At the harmonic transition-state theory on optB88-vdW//rev-vdW-DF2 level, the bond-breaking step HCOOH* → COOH* + hydrogen adatom on ruthenium (10-15) with a preadsorbed C2H5 density of 5.9 nm⁻² (A = 1.35 nm²) (remark: the same calculation in rev-vdW-DF2 missed its lab check on clean surfaces' barriers; the layer rearranges into a higher form than its reference, and a lower one may exist; the layer has a lower arrangement that the search missed; the search may have missed a lower arrangement of the layer) shows a log₁₀ of the forward rate constant kf (s⁻¹) at 200 °C of 5.0, a log₁₀ of the forward rate constant kf (s⁻¹) at 300 °C of 6.3 and a log₁₀ of the forward rate constant kf (s⁻¹) at 400 °C of 7.2.
According to harmonic transition-state theory on rev-vdW-DF2, CHCCHCHCO* dissociation into CHCHCCH* and CO* on Ir(100) (remark: this method missed its lab check on barriers) has a log₁₀ of the forward rate constant kf (s⁻¹) at 200 °C of 9.8, a log₁₀ of the forward rate constant kf (s⁻¹) at 300 °C of 10.4, a log₁₀ of the forward rate constant kf (s⁻¹) at 400 °C of 10.8 and a log10 of the site-normalized backward rate constant in s⁻¹ at unit coverages, 300 °C of 1.5.
According to harmonic transition-state theory on rev-vdW-DF2, the reaction chd* → cyclo[CH2CHCHCHCHCH]* + H* on Rh(111) precovered with 11.9 H per nm² (1.01 nm² cell, chd: 1,3-cyclohexadiene) (remark: this method missed its lab check on clean surfaces' barriers; may be too fast, as any rise to the separated fragments isn't counted) has a log₁₀ of the forward rate constant kf (s⁻¹) at 200 °C of 8.5, a log₁₀ of the forward rate constant kf (s⁻¹) at 300 °C of 9.3 and a log₁₀ of the forward rate constant kf (s⁻¹) at 400 °C of 9.8.